CaAs2O6 in P-31m | r²SCAN+rVV10 | electron effective mass m*: 0.49 m₀
CoZr7Br6 in R-3, (0001) surface | r2SCAN | ionization energy: 4.1 eV
rhombohedral CaSn2Bi2 in No. 166, point defect H_i | r2SCAN (remark: in a cell of 15 atoms) | binding energy Eb of one inserted H atom: -0.72 eV | relaxation volume of one H interstitial: 7.0 Å3
orthorhombic ordered HfSb0.5As0.5 in No. 38 | r2SCAN | theoretical density: 10.85 g cm⁻³ | energy relative to competing phases: 111 meV/atom | cohesive energy Ec: 5.34 eV atom⁻¹ | N(EF): 0.48 per eV per atom
tetragonal CsRu4Al2As2 in No. 123 | r2SCAN (remark: the magnetic order is undecided) | magnetic moment per atom: 0.1 μB per atom
NaPtAsSeS in P21 | HSE06 | computed minimum direct energy gap: 2.53 eV
orthorhombic Ba3TaF11 in No. 69 | r²SCAN+rVV10 | magnetic moment per atom: 0.0 μB per atom
monoclinic HgCdSi2As4 in No. 7 | a fit to the RPA's screening (on r²SCAN's bands) | screening wave vector: 1.20 Å⁻¹
trigonal NiNb3F18 in No. 165 | HSE06 | computed electronic band gap: 3.4 eV
monoclinic KNaSrTaO4F in No. 14 | r2SCAN | theoretical density: 4.45 g cm⁻³ | cohesive energy Ec: 5.61 eV atom⁻¹
Re2ZnAl in P4mm, (001) surface | r2SCAN | surface energy γ: 1.4 J m-2
monoclinic HgNb7S16(10-2) surface in No. 13 | r²SCAN+rVV10 | surface energy γ: 0.3 J m-2
orthorhombic ScZr2V3N3 in No. 25 | r2SCAN | theoretical density: 6.08 g cm⁻³ | energy relative to competing phases: 36 meV/atom | cohesive energy Ec: 6.22 eV atom⁻¹ | N(EF): 0.44 per eV per atom
orthorhombic CoOs2Au2Al4 in No. 63, face: (0 1 0) | r2SCAN | minimum surface energy among terminations of the (010) plane: 1.08 J m-2 | (010) work function for the energetically most favorable termination: 5.19 eV
orthorhombic Ta10PdAu9N8(010) surface in No. 25, slab: large | RPBE | E_ads(H) from RPBE: -0.27 eV | ΔE_OH* (RPBE): 1.00 eV | RPBE adsorption energy difference ΔE_H − ΔE_OH: -1.27 eV
monoclinic Hf2O2SeS in No. 4 | r2SCAN | magnetic moment per atom: 0.0 μB per atom
Yb3Cd2As2Se2 in R-3m, neutral Se vacancy, Se-rich | r2SCAN | defect formation energy: 5.2 eV
orthorhombic NdAsS in No. 62 | r²SCAN+rVV10 | volume: 23 Å³/atom
monoclinic Cs3BiO(11-1) surface in No. 8 | r²SCAN+rVV10 (remark: may be polar) | surface energy γ: 0.3 J m-2
monoclinic Al3SbI6 in No. 4 | r²SCAN+rVV10 | computed electronic band gap: 2.9 eV
orthorhombic Ga2Ti2Sn2O9(100) surface in No. 55 | r2SCAN | ionization energy: 5.1 eV
trigonal MgZrN2 in No. 156, neutral point defect V_N, N-rich growth conditions | r2SCAN | defect formation energy: 4.1 eV
tetragonal Ta19Nb4Pb2 in No. 87 | r2SCAN | theoretical density: 15.15 g cm⁻³ | energy relative to competing phases: 49 meV/atom | cohesive energy Ec: 7.26 eV atom⁻¹ | N(EF): 1.07 per eV per atom
Y2ScHf2Ge4 in P21/c | r2SCAN | mean formation energy of a set of vacancies: 2.21 eV